Simulation summary

According to RPBE at r2SCAN's lattice, a pair made of a Cu vacancy and an interstitial H atom (V_Cu–H_i) in cuprous oxide (Cu2O) (Pn-3m) (charge state 0, C_3v symmetry) (remark: may depend on the cell's size and k-points) has a d(H–O) at the defect of 1.093 Å and a H···A distance (A = nearest acceptor faced by the defect H, here O) of 1.348 Å.